Q: What does CHGNet 0.3.0 (machine-learned potential) give for trigonal BiF6NiRb (space group #143) (remark: without LO-TO splitting)?
A: The highest zone-center phonon is 411 cm-1.